Computed values

α-LiAlO2 (R-3m), +1.2% biaxial strain in the (0001) plane by DFT (PBE) → energy relative to the unstrained cell 3.431 meV/atom, mean in-plane stress, positive in tension 5.413 GPa